DFT results

compound & case & theory & remark & result \\
\hline
amorphous TiO2 with 4.1 OH per nm² & reaction O-H* + MoO2Br2 → O-MoOBr2(OH)*, 1.46 nm² cell & ωB97M-V//r²SCAN+rVV10 & not checked against measurements; one patch of a glass that a learned potential made & reaction energy with the products still adsorbed, referenced to the separated reactants -1.15 eV \\
Ru vacancy in a stack of amorphous Al2O3 between Ru(0001) electrodes & outermost electrode layer at interface 1, site coordinated by 1 O + 9 Ru, 10.5×10¹³ cm⁻² & HSE06 & one site in one model; includes a wider rearrangement of the stack; run without spin; a hybrid's energy for a metal is a doubtful reference; not checked against measurements & formation energy at the electrode's Fermi level (against hcp Ru) 1.50 eV \\
a free-standing (110) film of 12 cation layers cut from polar orthorhombic (Pca21) Hf0.5Zr0.5O2 & polar axis c, Hf and Zr in alternate planes, bare & one-shot HSE06 on r²SCAN+rVV10 orbitals and geometries & not checked against measurements; the k-mesh can miss a band edge & two-surface average ionization energy (IE) 6.58 eV; depth of the conduction band minimum below the vacuum level, averaged over both faces 1.37 eV; computed energy gap (counting any surface states) 5.2 eV \\
gaseous YCp & name: (cyclopentadienyl)yttrium & PBE0-D3(BJ)//ωB97X-D3(BJ) & not checked against measurements; a ground state's spin is unsure & vertical IP 5.38 eV; adiabatic ionization potential 5.31 eV; electron affinity (vertical) 0.54 eV; adiabatic electron affinity (AEA) 0.62 eV \\